Calculated properties

Interstitial Cr in InAl7N8 (Cm) (an ordered alloy, with chemical potentials relative to the elements of -1.55 eV for Cr) was studied in r2SCAN with HSE06 band edges (remark: a lower state may be missing; an unsure finite-size correction; not checked against measurements), where its energy of formation for net charge +4 with the electron chemical potential at the VBM equals -0.10 eV.
Within r2SCAN+rVV10 with HSE06 band edges, interstitial Cl in Mg3CdTe4 (P-43m) (an ordered alloy, in the growth that favours it most, with chemical potentials relative to the elements of -2.36 eV for Cl) (remark: a lower state may be missing; not checked against measurements) is found to have an energy of formation for net charge -1 with the electron chemical potential at the VBM of 2.85 eV and a formation energy for EF in the middle of the band gap of 1.48 eV.